Calculated properties

bare NiSi(010), in the setting Pnma, whose b is the shortest axis, recoil ejection of Si from the surface, kick along the outward normal to the Si atom, which has 4 Si-Ni and 1 Si-Si bonds to the surface and lies 0.01 Å below the highest atom, 1.13 nm² cell at 0 K by r2SCAN+rVV10 on r2SCAN geometries (remark: not checked against measurements) -> frozen-atom removal energy (to take neutral Si far away with every atom frozen) 6.41 eV
initially clean amorphous InGaZnO4 in which O is replaced by 2 Br, 0.9 per square nanometre, recoil ejection of ZnBr from the surface, kick along the outward surface normal applied to ZnBr as a unit, bridging ligands included, 2 Zn-O, 1 Zn-Br and 1 Br-Zn surface bonds, Zn 1.53 Å beneath the topmost atom, 1.16 nm² supercell, T = 0 K by RPBE on r2SCAN geometries (remark: not checked against measurements; a learned potential made the glass) -> frozen-atom removal energy (to take neutral ZnBr far away with every atom frozen) 4.88 eV